Simulation summary

r2SCAN ΔSCF gives an O atom (of a hydroxyl; neighbours Zn at 2.07 Å (which has 5 O), In at 2.30 Å (5 O); H at 0.971 Å; 0.97 Å from the defect) at interstitial H (charge -1; as a hydroxyl; nearest metals Zn at 2.4 Å, Ga at 2.4 Å, Zn at 2.5 Å, In at 2.7 Å and In at 2.8 Å) in amorphous InGaZnO4 (remark: a learned potential made the glass; metals trap two of the electrons, and in HSE06 such forms are almost never as stable as charge +1; without the cell's charged background, about 0.2 eV higher per unit of positive charge) a core-level O 1s binding-energy shift (relative to its element's mean in the defect-free film) of 0.60 eV.

PBEsol ΔSCF on HSE06 geometries predicts that an O atom (bonded to 2 Si at 1.64 to 1.66 Å with an angle of 141°; 4.2 Å from the defect's centre; 0.1 Å into the Si from the interface) at a Si dangling bond (backed by three Si) (charge -1; 0.3 Å into the Si from the interface) in a stack of HfSiO4 on Si(001) (remark: atoms' shifts narrowly missed their lab check; one small model of the interface; includes this model's interface dipole) has a core-level O 1s binding-energy shift (relative to the mean line inside the amorphous HfSiO4 without the defect) of -0.67 eV, an initial-state part of the O 1s shift (relative to the mean line inside the amorphous HfSiO4 without the defect) of -0.09 eV and a final-state (screening) part of the O 1s shift (relative to the mean line inside the amorphous HfSiO4 without the defect) of -0.58 eV.

HSE06 ΔSCF on r2SCAN geometries gives an O atom (of a hydroxyl; neighbours In at 2.23 Å (which has 6 O), In at 2.31 Å (6 O), In at 2.32 Å (7 O); H at 0.981 Å; 0.98 Å from the defect) at interstitial H (charge -1; as a hydroxyl; nearest metals In at 2.5 Å, In at 2.6 Å, In at 2.7 Å, Zn at 2.8 Å and In at 2.8 Å) in amorphous mixed oxide of indium, gallium and zinc in the atomic proportions 3:1:1 (remark: a learned potential made the glass; metals trap two of the electrons, and in HSE06 such forms are almost never as stable as charge +1; includes a lasting rearrangement of the glass; without the cell's charged background, about 0.2 eV higher per unit of positive charge) a core-level O 1s binding-energy shift (relative to its element's mean in the defect-free film) of 1.16 eV.

PBEsol ΔSCF on r2SCAN+rVV10 geometries predicts that an O atom (in C5H8O2; bonded to H and C) of reacted acetylacetone (enol) (turned into C6H11O2 (with CH3 from the slab, on Si)) on amorphous SiO2 with 4.1 Si-CH3 per nm² (coverage 0.69 per nm²) (remark: not checked against measurements; one small patch, and a learned potential made the glass; other products may be lower) has a core-level O 1s binding-energy shift (relative to O bonded to H and C in gaseous Hacac) of -1.16 eV.